Computed values

Compound; Space group; System; Theory; Density of states within about 0.4 eV of the Fermi energy [states/eV per atom]
delta-Al₃Pd₂; -; Y-for-Pd substitution, 1/18 substitution; PBEsol; 0.262
Ga₆HfNi₆; C2/m, No. 12; Ge-for-Ga substitution (site 3 of 3), 1/12 substitution; r2SCAN+SOC; 0.577
Ba₂Cu₄Sb₃Sn; P-4m2, No. 115; neutral Cu vacancy defect (site 1 of 3), supercell size: 30 atoms; r2SCAN+SOC; 0.365
AsAuLa; P6₃/mmc, No. 194; Pt-for-Au substitution, 1/8 substitution; HSE06; 0.518